We ran r2SCAN on Mg2PdAg (P4/mmm, No. 123) and found that its modulus of elasticity in shear is 31 GPa and its elastic modulus (E) is 84 GPa. When orthorhombic beryllium silicon nitride is calculated with r2SCAN, the modulus of elasticity in shear is 188 GPa and the elastic modulus (E) is 446 GPa. We ran r2SCAN+rVV10 on Ca[B(OH)4]2·2H2O (P2/c) and found that its modulus of elasticity in shear is 20 GPa and its elastic modulus (E) is 51 GPa. We ran r2SCAN+rVV10 on Ag2HgGeSe2S2 (C2, No. 5) and found that its modulus of elasticity in shear is 13 GPa and its elastic modulus (E) is 35 GPa.